Computed values

With B3LYP-D4/C-PCM, we obtain for the reaction intermediate for cleavage of the In–N bond in In(NH$_{2}$)$_{2}$(NH$_{3}$)-NHIn(NH$_{2}$)$_{2}$(NH$_{3}$) (InN cluster model) by HF in aqueous solution (3 further explicit waters, etchant at 1 mol/L, a path on which the metal first binds the new group; at this point: with the bond whole and a new group other than water on the metal) an internuclear distance of the scissile In–N bond to the leaving group of 2.248 Å. With B3LYP-D4/C-PCM, we obtain for the intermediate in the aqueous cleavage of the In-N bond of InF2(H2O)-NHIn(OH)2(H2O) (a cluster model of InN) by H2O2 (keeping its O-O bond) (3 further explicit waters, etchant at 1 mol/L, a path on which the metal first binds the new group; at this point: with the bond whole and a new group other than water on the metal) an internuclear distance of the scissile In–N bond to the leaving group of 2.202 Å. Calculations on the first transition state in the aqueous cleavage of the In-N bond of InF2(H2O)-NHIn(OH)2(H2O) (a cluster model of InN) by F⁻ (3 further explicit waters, etchant at 1 mol/L, a path on which the metal first binds the new group; at this point: In-F forms) with B3LYP-D4/C-PCM yield an internuclear distance of the scissile In–N bond to the leaving group of 2.194 Å, an abs(ν$_{imag}$) of 94 cm-1, a length of the forming In–F bond of 2.828 Å and an angle between the forming bond and the leaving-group bond of 73 deg.